| Formula | Space group | Case | Theory | Remark | Result |
|---|---|---|---|---|---|
| surface reaction Co(CH₂CHCH₂)(CO)_ads → Co(CO)_ads + CH₂CHCH₂_ads at the Al/Co-terminated (110) surface of CoAl | - | - | r²SCAN+rVV10//rev-vdW-DF2 | the same calculation in rev-vdW-DF2 missed its lab check; a structure isn't fully relaxed; the energy of spin polarization is rev-vdW-DF2's; may be too high, as its change with spin is borrowed; the slab's lower magnetic state isn't used | activation barrier from the adsorbed reactant 1.12 eV |
| amorphous InGaZnO4 of low density (5.53 g/cm³) | - | O atom (bonded to 2 In and 1 Zn; 2.74 Å from the defect) at interstitial H (charge -1; as a hydroxyl; nearest metals Ga at 2.4 Å, In at 2.6 Å, In at 2.8 Å, Ga at 2.8 Å and In at 2.8 Å) | HSE06 on r²SCAN geometries | such values missed their lab check; a learned potential made the glass; the structure isn't a minimum in HSE06; metals trap two of the electrons, and in HSE06 such forms are almost never as stable as charge +1; includes a lasting rearrangement of the glass | quadrupole coupling C_Q of ¹⁷O 4.66 MHz |
| alpha-quartz SiO2 | P3221 | interstitial O next to interstitial O, charge -2, C1 symmetry | PBEsol at r²SCAN's lattice | further local modes may be missing | bond length O-O (at the defect) 1.467 Å |
| wurtzite GaN alloyed with Sc at 33.3% of the cation sites | - | zero pressure, single Ga₃₂Sc₁₆N₄₈ SQS realization, uniform (no nucleation or domain walls) switching through the layered hexagonal structure | r²SCAN+rVV10 | this method missed its lab check; real films switch at far lower fields | intrinsic coercive field from the path's steepest slope (forward) 19.5 MV/cm; intrinsic coercive field from the path's steepest slope (backward) 19.4 MV/cm |
| stack of two identically oriented MoSe₂ monolayers gliding from the AbA BcB to the AbA CaC arrangement | - | under +2% biaxial strain, stacking listed bottom to top, anions in uppercase | rev-vdW-DF2 | not checked against measurements; sensitive to the choice of valence shells | energy of a shear domain wall (Frenkel-Kontorova model) 0.891 eV/nm; energy of a tensile domain wall (Frenkel-Kontorova model) 1.432 eV/nm; width of a tensile domain wall (Frenkel-Kontorova model) 5.47 nm |
| amorphous In-Ga-Zn-O (In:Ga:Zn = 2:1:1) | - | In atom (bonded to 5 O at 2.04 to 2.17 Å), pristine, quenched model 2 | HSE06 on r²SCAN geometries | such values missed their lab check, which had only other elements; a learned potential made the glass | quadrupole coupling C_Q of ¹¹⁵In 235 MHz |
| gas-phase reaction HfCl4 + H2S → HfCl3(SH) + HCl | - | - | transition-state theory on r²SCAN-D4//PBE0-D3(BJ) | not checked against measurements; the saddle lies below the separated products; the barrier from the reactants' complex may be much higher | log10 of the rate per molecule in s⁻¹ under 100 Pa of the co-reactant (200 °C) -2.9; log10 of the rate per molecule in s⁻¹ under 100 Pa of the co-reactant (300 °C) -1.8; log10 of the rate per molecule in s⁻¹ under 100 Pa of the co-reactant (400 °C) -1.0 |
| alpha-Al2O3 | R-3c | Zr on Al's site, charge 0, spin 1/2, about C1 symmetry, nucleus: Al with 6 O at 1.83 to 1.98 Å, 3.64 Å from the atom with the most spin | DD-PBE0 on HSE06 geometries | - | quadrupole coupling eQVzz/h of ²⁷Al -3.18 MHz; net spin on the atom (in its Voronoi cell) 0.003 electrons |
| a shorted capacitor of tetragonal (P4mm) KNbO3 (001) between RuO2-ended SrRuO3(001) electrodes | - | 17 cation planes thick, ending in KO, cubic perovskite SrRuO3 strained to fit the film, abrupt single-domain model, at the interface that the polarization points toward | r²SCAN+rVV10 | not checked against measurements | areal density of contacts from the film's O to the electrode's Ru 6.3 per nm²; shortest length of contacts from the film's O to the electrode's Ru 1.97 Å; mean length of contacts from the film's O to the electrode's Ru 1.97 Å; areal density of contacts from the film's K to the electrode's O 25.4 per nm²; shortest length of contacts from the film's K to the electrode's O 2.81 Å; mean length of contacts from the film's K to the electrode's O 2.81 Å |
| clean W(110) compared with amorphous SiO₂ with an OH density of 4.1 nm⁻² | - | initial uptake of trimethylaluminium after the inhibitor (dimethylamino)trimethylsilane (100 Pa; a layer with a one-molecule gap in each cell wherever it stays), precursor pressure of 10 Pa | transition-state theory on r²SCAN+rVV10 (no better than guessing on published processes) | this method missed its lab check on sticking probabilities; first steps on ideal surfaces, not a film's selectivity; one patch of a glass that a learned potential made; the slab has a lower form; this approach missed its lab check on selectivity; uptake on SiO2 is rough; uptake on W(110) may be too high | log10 of the uptake rate on W(110) over that on SiO2 (150 °C) 2.6; log10 of the uptake rate on W(110) over that on SiO2 (250 °C) 3.3 |
| Ru self-adatom on Ru(0001) with 25 at.% Ge in the outermost layer | - | - | r²SCAN+rVV10 | this method missed its lab check on metal adatoms; the slab's magnetism may be an artefact; the added element's arrangement is assumed | adsorption energy from the free atom (negative if bound) -4.728 eV |
| gaseous RhH(CO)2 | - | name: dicarbonylhydridorhodium | ωB97X-D3(BJ) | - | Hirshfeld charge on the Rh atom 0.12 e; Hirshfeld charge on the H atom -0.04 e; Hirshfeld charge on each carbonyl ligand -0.04 e |
| gas-phase reaction TiCl(OiPr)3 → TiCl(OiPr)2 + OiPr | - | - | a collision-limit estimate on r²SCAN-D4//PBE0-D3(BJ) | not checked against measurements | log10 of an upper bound on the high-pressure rate constant in s⁻¹ (200 °C) -25.1; log10 of an upper bound on the high-pressure rate constant in s⁻¹ (300 °C) -17.1; log10 of an upper bound on the high-pressure rate constant in s⁻¹ (400 °C) -11.6 |
| (101̄0)-oriented β-Si₃N₄ with 4.5 NH₂ and 4.5 NH surface species per nm² | - | band of the N-H stretch of NH bonded to two Si (6 modes per cell), A_cell = 1.3 nm² | HSE06-D3(BJ) | not checked against measurements | infrared intensity (per cell, field normal to the surface) 28 km/mol |
| surface reaction MoF₅_ads + H_ads → MoF₄_ads + HF_ads on Si-terminated Mo₃Si(110) | - | - | harmonic transition-state theory on optB88-vdW//rev-vdW-DF2 | the same calculation in rev-vdW-DF2 missed its lab check on barriers; a bond is so stretched that an adsorbate may be little more than its pieces; a lower path, on which other bonds change too, may exist; a lower minimum than the products' lies just after the saddle | log10 of the backward rate constant in s⁻¹ (300 °C, per site at unit coverages) 4.3 |
| gas-phase dissociation GeH3(NHMe) → GeH2(NHMe) + H | - | - | B2GP-PLYP-D3(BJ)//ωB97X-D3(BJ) | not checked against measurements | bond dissociation energy at 0 K 3.33 eV |